Computed values

Crystal; Space group; Case; Functional; Remark; Result
AlB2N3; P3m1; +0.5% uniaxial strain along [11-20]; PBEsol on HSE06 bands+SOC; -; "electron mobility averaged over all directions at 300 K 347.1 cm²/Vs; μ_e along the stress axis at 300 K 309.1 cm²/Vs; electron mobility μ_e at 300 K averaged over directions normal to the stress axis 366.1 cm²/Vs; hole mobility μ_h at 300 K (averaged over directions) 42.12 cm²/Vs; hole mobility parallel to the applied stress at 300 K 46.30 cm²/Vs; average hole mobility perpendicular to the stress at 300 K 40.03 cm²/Vs"
Al3 As1 In1 P3; Amm2; under 1 GPa pressure; GFN1-xTB (tight binding); -; volume 22 Å^3/atom
Hg3 S1 Se1 Te1; Cc; -; r2SCAN+D3(BJ)-ATM; -; volume 30 Å^3/atom
La2InGa3Al4; Amm2; +0.8% uniaxial strain along [001]; vdW-DF3-opt2; -; electronic density of states near the Fermi level (within about 0.2 eV) 0.503 states/eV per atom
CaCd2In; Fm-3m; -; PET-OMAD-S (machine-learned potential); -; formation energy from the elements -0.3 eV/atom
D022 WNi3; -; -; r2SCAN+rVV10; doubtful; Drude plasma frequency for light polarized along c 2.616 eV
Ba4 F1 I1 N2; R-3m; -; r²SCAN; -; electron effective mass m* 0.63 m₀
Ba1 Ca1 Te2; R-3m; -; optB88-vdW; -; volume 38 Å^3/atom
Al2 In2 P3 Sb1; R3m; +2% biaxial strain parallel to (11-20), zero out-of-plane strain; GW (G0W0 from r2SCAN); -; calculated smallest valence-to-conduction band gap at the same k-point 1.001 eV
Ca1 I6 Mg1 V1; P312; +2% biaxial strain parallel to (0001), zero out-of-plane strain; DFT-LDA; -; largest atomic spin magnetic moment 2.491 μ_B
BaSrCdAs2; Cmc21; -; r2SCAN+D3(BJ)-ATM; -; electron effective mass m* 0.16 m₀
TiTaAu; P4/nmm; -; GGA-PBEsol; -; compression modulus 175 GPa